{"compound": "PdGeO4", "space_group": "C2/m", "system": "N dopant on an O site (N_O), Wyckoff position 4i (0.39, 0, 0.14), chemical potentials set by the decomposition products", "method": "r²SCAN+rVV10 with HSE06 band edges", "formation energy ΔEf with the Fermi level at the center of the bandgap [eV]": 4.31}